{"formula": "orthorhombic CdSeO4", "sg": "Pmn21", "xc": "r²SCAN", "high-frequency relative permittivity": 3.30, "vibrational part of the static dielectric constant": 4.78, "refraction index": 1.82, "optical birefringence": 0.010, "R (below Eg)": 0.084, "αe [Å³ per formula unit]": 8.40}
{"formula": "BaZn(CO3)F2", "sg": "P63/m", "case": "electrons", "xc": "r2SCAN + SOC", "thermopower S with 1e+18 carriers/cm³ at 900 K [μV K⁻¹]": -567, "thermopower S with 1e+19 carriers/cm³ at 900 K [μV K⁻¹]": -371, "thermopower S with 1e+20 carriers/cm³ at 900 K [μV K⁻¹]": -189, "thermopower S with 1e+21 carriers/cm³ at 900 K [μV K⁻¹]": -88}